- Pm2Zr2O7 in P21, (010) surface: DFT-r2SCAN surface energy σ 1.2 J/m2
- Ba3AgTeO6F in P21/m, (101) surface: DFT-r2SCAN surface energy σ 0.6 J/m2
- Li11CuMo6O24 in P1, (01-1) surface: DFT-r2SCAN surface energy σ 0.4 J/m2
- BiAl(AsO3)(BO3) in P21, (001) surface: DFT-r2SCAN surface energy σ 0.6 J/m2